Crystal, Symmetry, Case, Functional, Theoretical bandgap energy [eV], measured
fcc copper, -, "(111) facet, thickness t = 12.6 Å", r2SCAN+D3(BJ), 0.0, "bulk Cu (Fm-3m): band gap 0 eV (a metal, no gap)"
In3P2As, P3m1, "(11-20) facet, thickness t = 8.5 Å", HSE06@PBE, 1.6, -
SiGe, Iba2, "(100) surface, 6.8 Å film, hydrogen-capped", PBEsol, 0.5, "Si0.5Ge0.5 (alloy, amorphous): optical gap 1.45 eV (film, hydrogenated a-Si,Ge:H, about 50 at.% Ge, glow discharge, Tauc plot)"
Cd2Zn8Te5SSe4, Pm, -, HSE06@PBE, 1.4, -